## Zn2SnO4 (P4122) doped with 1.5×10^21 cm^-3 Hf on Zn sites (6.25% substitution), periodic array of neutral dopants, site beside 6 O, at the undoped r2SCAN lattice, site symmetry 2, no spin-orbit coupling
LAK on r²SCAN geometries results
remark: not checked against measurements; another form is close in energy, and other methods may prefer it
free-electron-to-donor ratio n/ND: 2